[r²SCAN+U] CrSi2O5 (Imma): formation energy from the elements = -2.78 eV/atom